HSE06-D3(BJ)//r²SCAN+rVV10 with a ωB97M-V cluster correction predicts that the etch step (*Si)3SiF + H(g) → (*Si)2SiHF + *Si• (H• breaking the Si-Si back bond) on F-terminated Si(111) with one F per top-layer Si atom (1.15 nm² cell) (remark: r2SCAN+rVV10 missed its lab check on barriers; its electronic state is in doubt; semilocal DFT tends to lower or remove radicals' barriers; the saddle may be that of another motion) has an E_b,rev of 0.96 eV.